formula, theory, interfacial energy γ [J/m²]
NiAl on a ZnTe(001) substrate, r2SCAN meta-GGA, 1.35
LaSi on an AlGaN2(10-10) substrate, r2SCAN meta-GGA, 0.59
Hf5Ge3 on CdTe(001), r2SCAN meta-GGA, 0.60
TiRe on a c-BN(001) substrate, r2SCAN meta-GGA, 3.32
PtSi on an InAs(110) substrate, r2SCAN meta-GGA, 0.65
K on a Ga2AsSb(110) substrate, r2SCAN meta-GGA, -0.48
Yb3Ge5 on a diamond(110) substrate, r2SCAN meta-GGA, 4.27
NbSi2 on O-terminated diamond(001), r2SCAN meta-GGA, -1.73
"TiSi2 on Si(001), with segregated Bi", r2SCAN meta-GGA, 1.69
CaGe2 on diamond(111), r2SCAN meta-GGA, 3.44
WB2 on a SiGe(110) substrate, r2SCAN meta-GGA, 1.79
RuSb on a ZnO(000-1) substrate, r2SCAN meta-GGA, 1.08